Task: estimate the r2SCAN+rVV10 result for a (211)-oriented surface of V2MoRu intermetallic (No. 225).
Answer: work function 4.12 eV

Q: What does DFT-r2SCAN give for a (001)-oriented surface of NbPt intermetallic (No. 47)?
A: The work function is 4.99 eV.

Task: estimate the RPBE result for the (100) surface of PdSbSe (P213).
Answer: work function 4.64 eV

Q: What does DFT-r2SCAN give for a (001)-oriented surface of cesium palladium rhodium oxide CsPd2Rh2O8 (No. 63)?
A: The work function is 3.37 eV.

Task: estimate the DFT-r2SCAN result for a (10-10)-oriented surface of MnFe6Co intermetallic (No. 166).
Answer: work function 4.02 eV

Task: estimate the r2SCAN+rVV10 result for a (001)-oriented surface of CsLi2Ba2Pt2 intermetallic (No. 139).
Answer: work function 1.91 eV

Q: What does DFT-r2SCAN give for a (01-18)-oriented surface of titanium tantalum carbide TiTa2C2 (No. 166)?
A: The work function is 3.71 eV.

Q: What does DFT-r2SCAN give for a (110)-oriented surface of manganese tin oxide MnSn2O5 (No. 63)?
A: The work function is 4.68 eV.

Task: estimate the DFT-r2SCAN result for a (112)-oriented surface of Pd2AuIn intermetallic (No. 139).
Answer: work function 4.74 eV

Task: estimate the DFT-r2SCAN result for a (10-11)-oriented surface of calcium copper silicide Ca2CuSi3 (No. 191).
Answer: work function 3.38 eV

Q: What does DFT-r2SCAN give for a (010)-oriented surface of niobium iron nickel silicide Nb4Fe5Ni2Si (No. 12)?
A: The work function is 4.16 eV.

Task: estimate the DFT-r2SCAN result for a (110)-oriented surface of NiIr7 intermetallic (No. 225).
Answer: work function 5.03 eV

Q: What does DFT-r2SCAN give for a (01-11)-oriented surface of manganese iron nitride Mn2FeN3 (No. 164)?
A: The work function is 4.68 eV.

Q: What does DFT-r2SCAN give for a (221)-oriented surface of VNi12CuZn2 intermetallic (No. 123)?
A: The work function is 4.93 eV.

Q: What does DFT-r2SCAN give for a (0001)-oriented surface of hafnium indium carbide Hf6In3C4 (No. 187)?
A: The work function is 4.23 eV.

Q: What does DFT-r2SCAN give for the (20-1) surface of La2PdGe (P21/m)?
A: The work function is 2.57 eV.

Q: What does DFT-r2SCAN give for a (100)-oriented surface of LiCu3 intermetallic (No. 139)?
A: The work function is 3.84 eV.

Q: What does DFT-r2SCAN give for a (010)-oriented surface of Ag3Au8 intermetallic (No. 12)?
A: The work function is 4.77 eV.

Task: estimate the DFT-r2SCAN result for a (210)-oriented surface of half-Heusler MnCoSb.
Answer: work function 4.42 eV

Task: estimate the DFT-r2SCAN result for a (11-20)-oriented surface of V3OsBe8 intermetallic (No. 156).
Answer: work function 4.83 eV

Task: estimate the DFT-r2SCAN result for a (211)-oriented surface of B2 HfRu.
Answer: work function 3.46 eV

Task: estimate the r2SCAN+rVV10 result for a (110)-oriented surface of cerium manganese nitride Ce2MnN3 (No. 71).
Answer: work function 2.92 eV

Q: What does r2SCAN+rVV10 give for a (114)-oriented surface of ThSi (thorium monosilicide) (No. 141)?
A: The work function is 3.20 eV.

Task: estimate the DFT-r2SCAN result for a (10-10)-oriented surface of ruthenium boride Ru8B3 (No. 194).
Answer: work function 4.90 eV

Q: What does DFT-r2SCAN give for the (111) surface of MnFeAl2 (I4/mmm)?
A: The work function is 4.31 eV.

Task: estimate the DFT-r2SCAN result for a (101)-oriented surface of BaCoGa6 intermetallic (No. 123).
Answer: work function 2.98 eV

Task: estimate the DFT-r2SCAN result for a (311)-oriented surface of Pr2Tm3Ru2 intermetallic (No. 15).
Answer: work function 2.63 eV

Task: estimate the DFT-r2SCAN result for a (111)-oriented surface of CoAl3 intermetallic (No. 62) (non-spin-polarized).
Answer: work function 4.04 eV

Task: estimate the DFT-r2SCAN result for a (11-20)-oriented surface of nickel gallium germanide Ni2Ga2Ge (No. 164) (non-spin-polarized).
Answer: work function 4.69 eV

Task: estimate the DFT-r2SCAN result for the (100) surface of YZrNi2 (P21/m) (no spin).
Answer: work function 3.19 eV

Task: estimate the r2SCAN+rVV10 result for a (110)-oriented surface of Ag3SbTe4 (No. 12).
Answer: work function 4.96 eV

Q: What does DFT-r2SCAN give for a (110)-oriented surface of NiB (nickel monoboride) (No. 141) (non-spin-polarized)?
A: The work function is 5.35 eV.